Simulation summary

Crystal  Space group  System  Method  Remark  Result
gas-phase reaction InHCl2 → InCl2 + H  -  -  a collision-limit estimate on r2SCAN-D4//PBE0-D3(BJ)  not checked against measurements  upper bound on log10(k∞/s⁻¹) at 200 °C -13.4; upper bound on log10(k∞/s⁻¹) at 300 °C -8.2; upper bound on log10(k∞/s⁻¹) at 400 °C -4.5
beta-N₄Si₃  -  Znᵢ  DFT-r2SCAN  -  shortest Zn–N bond length, q = +2 2.21 Å; shortest Zn–N bond length, q = -2 2.58 Å
interstitial O at the Σ5 (210)[001] symmetric tilt grain boundary in fcc Cu  -  one O atom per 0.14 nm² of boundary, pulled along its normal at 0 K with the lateral lattice held, 30-site bicrystal 3.6 Å across at its narrowest with boundaries 12 Å apart, strain counted from the clean bicrystal's length, tension positive  RPBE  -  normal component of stress at 0% extension -4.5 GPa; normal component of stress at 3% extension 0.6 GPa
intermetallic Ba₂Mg₁₇  R-3m  r2SCAN structure  DFT-PBEsol  -  specific Sharvin conductance, (0001) plane 0.377 ×10¹⁵ S/m²; specific Sharvin conductance, (10-10) plane 0.332 ×10¹⁵ S/m²; specific Sharvin conductance, (11-20) plane 0.330 ×10¹⁵ S/m²; specific Sharvin conductance, (10-11) plane 0.342 ×10¹⁵ S/m²